Crystal, Space group, Case, Method, Remark, Result
amorphous Ga2O3, -, "reaction Ga-O + H2 → Ga-H + H-O of one molecule with one Ga-O bond, at one 1.79 Å bond picked for a low transition state, with the attacked Ga bonded to 4 O, and the leaving O to 2 Ga at an angle of 103° to the bond", r2SCAN+rVV10, this method missed its lab check on reaction energies; a learned potential made the glass; other bonds change too; the search is unsure in glasses with a metal; reducing the cations instead may be far more favourable; includes a lasting rearrangement of the glass, reaction energy relative to the gas-phase molecule and the pristine glass (negative = exothermic) -0.29 eV
bare anatase TiO2(101), -, "Mo atom (bonded to 6 C) of intact adsorbed Mo(CO)6, coverage 0.86 per nm²", r2SCAN+rVV10, -, shortest Mo–C bond length 2.03 Å; maximum Mo–C bond length 2.07 Å; vertical position with respect to the top non-H surface atom prior to adsorption 3.5 Å
Si dangling bond with two Si and one O back bonds near the Si(001)/HfSiO4 interface, -, "0.6 Å into the Si from interface 2, the lower (001) face of Si against HfSiO4, total charge 0, reaction: Si-H → bare Si + H on a nearby anion", HSE06, one path at one site in one model; this method missed its lab check, "E_a,fwd 2.41 eV; barrier height for the reverse reaction 0.57 eV; ΔE_rxn 1.84 eV"
the reactant complex of the gas-phase protolysis PtF6 + CH3SH → Pt(CH3S)F5 + HF, -, triplet, ωB97X-D3(BJ), -, H–F distance (bond formed in the reaction) 1.11 Å; H-F Mayer bond order (bond formed by the reaction) 0.49
amorphous phase of La2Si2O7, -, "one H2O molecule, static structure, most stable location in one simulation box, center-to-nearest-atom distance in undisturbed glass: 2 Å, shortest contact: H···O 1.51 Å", r2SCAN+rVV10, "a learned potential made the glass; bonds of the glass change; for the intact gas, which may also react with the glass", "guest harm. vib. freq. (highest, glass fixed) 3570 1/cm; ω_harm of the guest (2nd highest mode, fixed host) 2680 1/cm; 3rd highest harmonic normal-mode frequency of the gas species with the glass network fixed 1590 1/cm; 4th highest harmonic frequency from the guest-only partial Hessian 1020 1/cm; 5th highest harmonic frequency from the guest-only partial Hessian 750 1/cm; 6th highest harmonic frequency from the guest-only partial Hessian 740 1/cm"
α-quartz SiO2, P3221, "Al on Si's site next to As on Si's site, in its lowest form at each charge", DD-r2SCAN, the supercell may bias an open shell's anisotropy; not checked against measurements, "∂E^f/∂ε_biax, (001) plane, tensile ε > 0, q = +1, E_F = VBM -2 meV/%; minimum ∂E_form/∂ε over orientations, uniaxial tension along [100] with lateral relaxation, charge state +1, Fermi level at E_v -12 meV/%; formation energy change per unit tensile strain under [100] uniaxial stress, highest value over orientations, q = +1, E_F at the valence band maximum 15 meV/%"
Ta2N, P-31m, "interstitial C atom, another low site, C next to 6 Ta, host N displaced off the lattice sites, 2.14 Å from the nearest ideal Ta site", r²SCAN, -, minimum C-Ta distance 2.17 Å; separation between the carbon atom and the closest vacant nitrogen lattice site 2.5 Å
reaction dmap* → CH3N(CH3)CH2C(CH3)O* + H* on Al/Cu-terminated θ-CuAl2(101), -, dmap: 1-dimethylamino-2-propoxide, r2SCAN+rVV10//rev-vdW-DF2, "the same calculation in rev-vdW-DF2 missed its lab check; the barrier may be too low, as DFT didn't follow the whole path", activation energy (E_a) relative to the adsorbed reactant state 1.66 eV